DFT results

| formula | symmetry | functional | result |
|---|---|---|---|
| HfTaN2 | Pbcm | r²SCAN | elastic constant (C44) 152 GPa; elastic constant (C55) 145 GPa; elastic constant (C66) 213 GPa |
| NaMg3(HPO4)2(PO4) | C2/c | r²SCAN | elastic constant (C44) 49.1 GPa; elastic constant (C55) 64.5 GPa; elastic constant (C66) 52.0 GPa; elastic constant (C15) 5.9 GPa; elastic constant (C25) 2.8 GPa; elastic constant (C35) -8.8 GPa |
| La2AgAuGe2 | P3m1 | r²SCAN | elastic constant (C11) 162 GPa; elastic constant (C12) 63.8 GPa; elastic constant (C13) 53.0 GPa; elastic constant (C33) 92.4 GPa; elastic constant (C44) 42.7 GPa; elastic constant (C14) -0.4 GPa |
| CaPdSi2 | Cmcm | r²SCAN | elastic constant (C44) 58.6 GPa; elastic constant (C55) 42.3 GPa; elastic constant (C66) 29.6 GPa |
| Ba2Pd3PtGa4 | P-4m2 | r²SCAN | elastic constant (C11) 111 GPa; elastic constant (C12) 52.1 GPa; elastic constant (C13) 65.8 GPa; elastic constant (C33) 90.0 GPa; elastic constant (C44) 30.9 GPa; elastic constant (C66) 0.8 GPa |
| Zn2Mn3O8 | C2/m | r2SCAN+U | elastic constant (C11) 229 GPa; elastic constant (C12) 82.3 GPa; elastic constant (C13) 120 GPa; elastic constant (C22) 349 GPa; elastic constant (C23) 104 GPa; elastic constant (C33) 300 GPa |
| Mg2Ni3Zn | R-3m | r²SCAN | elastic constant (C11) 189 GPa; elastic constant (C12) 90.4 GPa; elastic constant (C13) 83.7 GPa; elastic constant (C33) 208 GPa; elastic constant (C44) 56.1 GPa; elastic constant (C14) 12.3 GPa |
| Hf3Ni3Bi4 | I-43d | r²SCAN | elastic constant (C11) 207 GPa; elastic constant (C12) 73.0 GPa; elastic constant (C44) 50.7 GPa |
| Co3Ga2Ge | Cmmm | r²SCAN | elastic constant (C11) 302 GPa; elastic constant (C12) 113 GPa; elastic constant (C13) 145 GPa; elastic constant (C22) 295 GPa; elastic constant (C23) 145 GPa; elastic constant (C33) 271 GPa |
| Co3InGe2 | P6/mmm | r²SCAN | elastic constant (C11) 250 GPa; elastic constant (C12) 83.7 GPa; elastic constant (C13) 65.0 GPa; elastic constant (C33) 282 GPa; elastic constant (C44) 72.6 GPa |
| Pt4Cu3Si | I4/mmm | r²SCAN | elastic constant (C11) 301 GPa; elastic constant (C12) 176 GPa; elastic constant (C13) 198 GPa; elastic constant (C33) 247 GPa; elastic constant (C44) 90.9 GPa; elastic constant (C66) 95.6 GPa |
| Hf3Rh | P4/mmm | r²SCAN | elastic constant (C11) 214 GPa; elastic constant (C12) 107 GPa; elastic constant (C13) 102 GPa; elastic constant (C33) 178 GPa; elastic constant (C44) 71.3 GPa; elastic constant (C66) 52.1 GPa |